1. wurtzite-stannite MgCu2SiS4, Cu-site Sc (Sc(Cu)), substituted fraction x = 1/8: DFT-PBEsol (remark: doubtful: the moment doesn't fit the electron count, so bands are partly filled on this k-mesh) net spin moment of the cell 1.638 μB, largest spin moment on one atom 0.512 μB
2. tetragonal MgHgZn2Te4 in I-4, Zn-site Ga (Ga(Zn)) (site 1 of 2), substituted fraction x = 1/8: SOGGA11 (remark: doubtful) net spin moment of the cell 0.234 μB, largest spin moment on one atom 0.043 μB